With optB88-vdW, we obtain for ordered CdTe$_{0.25}$Se$_{0.75}$ (P-43m, No. 215) a G$_{VRH}$ of 12.84 GPa, an isotropic Young's modulus in the Voigt–Reuss–Hill (VRH) scheme of 35.09 GPa, a maximum zone-centre vibrational frequency of the computational cell of 168.5 cm⁻¹, a formation energy referenced to the F-43m phases of CdTe and CdSe of 9.529 meV/atom, a Poisson's ratio from the Hill-averaged bulk and shear moduli of 0.366 and an isotropic aggregate V$_{P}$ of 3.370 km/s.